Q: What does DD-RSH-CAM give for a Mn-on-Mg substitution in Mg3CdTe4 (space group P-43m, cubic) (alloy with an ordered atomic arrangement)?
A: The shortest Mn–Te bond length, q = 0 is 2.81 angstrom and the off-center displacement of Mn (charge state 0) is 0.00 angstrom.